{"compound": "β-silicon nitride", "space_group": "P63/m", "system": "complex of an Al-on-Si substitution and a N vacancy, charge -1, spin 1/2, on the N site with 3 Si at a mean 1.73 Å, about Cs symmetry, nucleus: N with 3 Si at 1.73 to 1.76 Å, 3.6 Å from the atom with the most spin, mean of 2 alike", "method": "HSE06", "p-orbital spin population in the atom's PAW sphere [electrons]": 0.008}
{"compound": "indium phosphide (InP)", "system": "Zn interstitial", "method": "HSE06", "nearest-neighbor Zn-P distance (charge state +2) [Å]": 2.49, "nearest-neighbor Zn-P distance (charge state +1) [Å]": 2.50}